Calculated properties

| formula | space group | system | experiment | theory | remark | result |
|---|---|---|---|---|---|---|
| Cu2SnBr6 | R-3 | 2 GPa | - | rVV10 | without LO-TO splitting | top optical phonon 209 cm⁻¹ |
| HfS2 | C2/m | - | - | GGA-PBEsol | - | volume 22 Å³ per atom |
| CoAlSi | P2_1/m | - | - | HISS | - | density of states within about 0.2 eV of the Fermi level 0.361 states/eV per atom |
| BeZnTe2 | P-4m2 | ε_[001] = -0.75%, uniaxial | - | PET-OMAD-S (machine-learned potential) | - | energy relative to the unstrained cell 0.242 meV/atom; uniaxial stress, positive in tension -0.416 GPa |
| ZnBiInS4 | Imma | - | - | GGA-PBEsol | doubtful | static permittivity 19 |
| Zr6AuSn | Pm-3 | - | - | optB88-vdW | - | density of states within about 0.4 eV of the Fermi level 0.854 states/eV per atom |
| TaGe2 | I4/mmm | - | - | DFT-LDA | - | energy of formation -0.3 eV per atom |
| Zr2CN4 | P-3m1 | - | - | HSE | - | calculated band gap 3.0 eV |
| Cd4SnGeO8 | C2/m | +1.5% (010) biaxial strain, out-of-plane dimension fixed | - | MACE-MPA-0 (machine-learned potential) | - | energy relative to the unstrained cell 5.436 meV/atom; mean in-plane stress, positive in tension 4.060 GPa |
| CoBi2O6 | P-31m | ε_[0001] = +0.8%, uniaxial | - | r²SCAN | - | largest spin moment on one atom 2.708 μB; energy relative to the unstrained cell 0.259 meV/atom |
| SrAuAl3 | I4mm | - | - | GGA-PBEsol | - | lowest optical phonon at the zone centre (negative if imaginary) 93.38 cm⁻¹; resistivity from phonons at 300 K (in the basal plane) 12.80 μΩ cm; resistivity from phonons at 300 K (along c) 13.86 μΩ cm; electron-phonon coupling constant λ 0.342; electrons' mean free path at 300 K 10.80 nm |
| NbWMo3 | Cmcm | - | - | HSE | - | bulk modulus 277 GPa |
| SiO2 | I-42d | +1% uniaxial strain along [110] | unstrained SiO2 (hexagonal): density 2650 kg/m³ (298 K); unstrained SiO2 (β-cristobalite, I-42d): a = 5.07, c = 7.17 Å | r²SCAN | - | lattice constant a 4.976 Å; lattice constant c 7.299 Å; density 2.208 g/cm³; mean distance to the nearest neighbour 1.613 Å; shortest distance from Si to its first shell of neighbours 1.613 Å; longest distance from Si to its first shell of neighbours 1.613 Å |
| CsSnFBr2 | P2_1/m | 1.5 GPa | - | HSE03+SOC | - | calculated band gap 3.4 eV |
| GeSiO4 | Cmmm | - | - | DFT-LDA | - | calculated smallest direct gap 3.195 eV |
| LiTaIrAl | F-43m | - | - | GGA-PBEsol | - | volume 14 Å³ per atom |